Simulation summary

r2SCAN+U gives WGaBaO5 (C2/c) a first-neighbor distance r(Ga–O) of 1.84 Å, a first-neighbor distance r(W–O) of 1.94 Å and a first-neighbor distance r(Ba–O) of 2.66 Å.
r2SCAN shifted to the HSE06 gap predicts that YKHP3O10 (P-1) has a refractive index extrapolated to infinite wavelength of 1.60, a high-frequency dielectric constant ε∞ of 2.55, an index of refraction at 589 nm of 1.61, a Δn (long-wavelength limit) of 0.021, a Δn at 589 nm of 0.022 and an Abbe no. of 78.
r2SCAN meta-GGA gives InRhHf (P-62m) a N(EF) of 0.46 per eV per atom.
r2SCAN meta-GGA predicts that AlGa5Ca6 (Cmmm) has a stiffness matrix element C11 of 91.4 GPa, a stiffness matrix element C12 of -0.5 GPa, a stiffness matrix element C13 of 34.4 GPa, a stiffness matrix element C22 of 93.2 GPa, a stiffness matrix element C23 of 33.2 GPa and a stiffness matrix element C33 of 57.9 GPa.
HSE06 hybrid DFT gives HgHI (C2) a computed Eg (direct) of 2.78 eV, a computed band-gap energy (incl. SOC) of 2.52 eV and a computed spin-orbit-corrected direct band-gap energy of 2.52 eV.
r2SCAN meta-GGA gives Mg2Ag7Zn2 (Imm2) a lightness (L*) of 92, a CIE 1976 a* coordinate of 3, a b* of 7 and a C*ab of 7.
r2SCAN+rVV10 gives AuCs3F2 (Pmc2_1) a computed spin-orbit-corrected direct band-gap energy of 2.62 eV.
r2SCAN meta-GGA predicts that GdCl3 (gadolinium(III) chloride) (P6_3/m) has an average spin moment per Gd atom including induced moments of 7 Bohr magnetons.
HSE06 hybrid DFT predicts that CsSrTiF6 (Imma) has a highest Ti on-site moment magnitude within atom-centered spheres of 0.71 Bohr magnetons.
r2SCAN with spin–orbit coupling gives Cs4RbCuSb2 (R-3m) a hole-band spin splitting of 0.00 meV, a valence-band spin-splitting constant of 0.00 eV Å, an energy separation of the spin-split conduction bands of 0.00 meV and a linear spin-splitting coefficient of the conduction band of 0.00 eV Å.
r2SCAN meta-GGA gives Au2MgSr2 (Immm) a Sr 4d PDOS at EF (states/eV/Sr atom) of 0.52 and an Au 5d PDOS at EF (states/eV/Au atom) of 0.042.
r2SCAN+rVV10 gives TlRbCl3 (R-3) a formation energy of -1.57 eV atom⁻¹.